DFT results

NbVC (I-42d)
functional: GGA-PBEsol
E_f: -0.4 eV/atom

B2 CoAl (Pm-3m), +3.6% shear strain between [110] and [001]
functional: HSE
lowest zone-centre optic mode frequency (negative when imaginary): 315.0 cm-1

Si3GeO8 (P2)
functional: HSE
calculated Eg: 6.4 eV

half-Heusler SnAlLi (F-43m)
functional: GGA-PBEsol
E_f: -0.2 eV/atom

AgMn2InTe4 (I-42m), -0.75% biaxial strain in the (001) plane
functional: GGA-PBEsol
lowest zone-centre optic mode frequency (negative when imaginary): 35.07 cm-1

Li3Au3H4F2 (Cm)
functional: SevenNet-l3i5+D3(BJ) (machine-learned potential)
θD from the mean sound velocity: 159.0 K

AgSn (P21/m)
functional: PET-OMat-S (machine-learned potential)
E_f: 0.0 eV/atom

SnCdS3 (R-3)
functional: r2SCAN+SOC
average electron effective mass: 0.11 m0

YCu2Ge2 (I4/mmm)
functional: HSE
calculated Eg: 0.0 eV

TiBaAs2O8 (P-3m1)
functional: GGA-PBEsol
remark: doubtful
average electron effective mass: 0.90 m0

ThLi2Rb2O4 (C2/m)
functional: r2SCAN+D4
lowest zone-centre optic mode frequency (negative when imaginary): 52.24 cm-1
mean high-frequency relative permittivity: 3.088
mean long-wavelength refractive index: 1.757

CuPdTi2 (P4/mmm)
functional: r²SCAN
lowest zone-centre optic mode frequency (negative when imaginary): 96.91 cm-1

CsC2N2Br (R-3m)
functional: HSE
calculated lowest direct bandgap: 6.751 eV

cubic ZrO
functional: LAK
electronic DOS in a window of about ±0.2 eV centered on the Fermi energy: 0.487 states/eV per atom
avg. Fermi velocity vF: 7.234 10⁵ m/s

Pd2Mo3V3 (R32)
functional: HSE
calculated Eg: 0.0 eV

In2Al3As5 (Imm2)
functional: GGA-PBEsol
bulk modulus B: 65 GPa